At the r²SCAN+rVV10 level, monoclinic LaTaO4 (P2/c) (+0.5% [001] uniaxial strain) shows a hole mass (harmonic mean over directions) of 1.907 m_e, an energy relative to the unstrained cell of 0.197 meV/atom and a uniaxial stress, positive in tension of 0.940 GPa.